Calculated properties

| Crystal | Symmetry | Functional | Result |
|---|---|---|---|
| AlIr3Mn4 | I-4m2 | r2SCAN | net spin moment 0.0 μ_B/atom |
| In3Sc3N2O2F20 | P1 | HSE06 | calculated E_gap 5.4 eV |
| CsBiMoSe5 | P1 | r2SCAN | crystallographic density D_x 5.36 g cm⁻³; energy relative to the most stable decomposition products 50 meV per atom; cohesion energy 3.35 eV per atom |
| MnBaGe | P4/nmm | r2SCAN | ΔE_f -0.5 eV per atom |